Cd1 Hg1 Mg1 Se3 [Cm]
functional: r2SCAN meta-GGA
crystallographic density Dx: 5.643 g cm⁻³
mean nearest-neighbour distance: 2.605 angstrom
lattice parameter a: 14.26 angstrom
unit cell dimension b: 4.319 angstrom
c-axis length: 6.065 angstrom
lattice angle β of the conventional cell: 115.2 °